Computed values

Within hybrid DFT (HSE06), La6C2NCl3 (C2/m) is found to have a calculated band gap of 0.00 eV. La2YTaO7 (Cmcm) was studied in hybrid DFT (HSE06), where its calculated band gap equals 5.00 eV. Within r2SCAN+U, Tl2AcPuO6 (C2/m) is found to have a calculated band gap of 1.63 eV. Within hybrid DFT (HSE06), ordered CsNa0.5Li1.5Sb (Pm) is found to have a calculated band gap of 1.32 eV. Within hybrid DFT (HSE06), WO(Se2O5)(SeO3) (Cc) is found to have a calculated band gap of 3.57 eV. Within hybrid DFT (HSE06), C11H9N3O2S (P2_1) is found to have a calculated band gap of 1.71 eV. Within hybrid DFT (HSE06), YRhTeO6 (P-31c) is found to have a calculated band gap of 4.08 eV. CaCuCmO3Cl (P4/nmm) was studied in DFT (r2SCAN), where its calculated band gap equals 0.34 eV. Within DFT (r2SCAN), V2Ni9Sb (P4/mmm) is found to have a calculated band gap of 0.00 eV. Within DFT (r2SCAN), La2AuZn16 (R3m) is found to have a calculated band gap of 0.00 eV. Zn4Ga4Al3 (P-1) was studied in DFT (r2SCAN), where its calculated band gap equals 0.00 eV. PuIrH3 (P-1) was studied in hybrid DFT (HSE06), where its calculated band gap equals 0.58 eV. Na4CuAuP2 (C2/m) was studied in hybrid DFT (HSE06), where its calculated band gap equals 1.06 eV. Within hybrid DFT (HSE06), RbAs4O6At (P6/mmm) is found to have a calculated band gap of 3.26 eV. Within hybrid DFT (HSE06), EuCd2As2 (P-3m1) is found to have a calculated band gap of 0.47 eV. Within r2SCAN+rVV10, Ba3LuSb3 (C2/c) is found to have a calculated band gap of 0.42 eV. CdZrBr6 (P-31c) was studied in hybrid DFT (HSE06), where its calculated band gap equals 3.62 eV. Rb2Eu2BiSb (P4mm) was studied in hybrid DFT (HSE06), where its calculated band gap equals 1.47 eV. Within hybrid DFT (HSE06), Rb2NiPdCl6 (Fm-3m) is found to have a calculated band gap of 1.60 eV. PdPt8Cu2 (C2/m) was studied in DFT (r2SCAN), where its calculated band gap equals 0.00 eV. C18H14F4N2O2 (P-1) was studied in r2SCAN+rVV10, where its calculated band gap equals 2.88 eV. Within DFT (r2SCAN), VMoP2 (Imm2) is found to have a calculated band gap of 0.00 eV. Within DFT (r2SCAN), Cu6GeWSe8 (P6_3mc) is found to have a calculated band gap of 0.64 eV. In experiments on Cu6GeWSe8 (hexagonal), the band gap is 1.59 eV (polycrystal). CsRbHBr3 (Cmcm) was studied in hybrid DFT (HSE06), where its calculated band gap equals 5.12 eV. Within r2SCAN+rVV10, TlOsH2Br8 (C2/m) is found to have a calculated band gap of 0.53 eV. Within DFT (r2SCAN), TiNbRu2 (Fm-3m) is found to have a calculated band gap of 0.00 eV. Within hybrid DFT (HSE06), Sr2MnSn2O8 (C2/m) is found to have a calculated band gap of 4.16 eV. Within hybrid DFT (HSE06), Na2U2HfTe6 (C2/m) is found to have a calculated band gap of 0.40 eV. Within hybrid DFT (HSE06), BaMoO3(SeO3) (P21/c) is found to have a calculated band gap of 4.42 eV. Ca4Y3S8 (C2/m) was studied in DFT (r2SCAN), where its calculated band gap equals 0.00 eV. LiInSi2O6 (C2/c) was studied in hybrid DFT (HSE06), where its calculated band gap equals 5.69 eV. Pd2Pt5Zn (I4/mmm) was studied in DFT (r2SCAN), where its calculated band gap equals 0.00 eV.